DFT results

| crystal | symmetry | functional | remark | top zone-centre optical mode [cm^-1] |
|---|---|---|---|---|
| tetragonal SrCaZr2O6 | No. 123 | rigid-ion Morse (force field) | without LO-TO splitting | 950 |
| CoPt7 | I4/mmm | EAM (force field) | without LO-TO splitting | 200 |
| tetragonal Ni4Cu3 | No. 139 | MACE-MPA-0 (machine-learned potential) | without LO-TO splitting | 261 |
| tetragonal MgCoPb | No. 129 | r2SCAN | without LO-TO splitting | 262 |